Task: estimate the TM result for tetragonal Mg4RhCu3 (P4/mmm).
Answer: average DOS within approximately ±0.4 eV of the Fermi level 0.403 states/eV per atom

Task: estimate the DFT (r2SCAN) result for neutral interstitial W in rhombohedral HfW2C2 (R-3m) (35-atom supercell).
Answer: average DOS within approximately ±0.4 eV of the Fermi level 0.410 states/eV per atom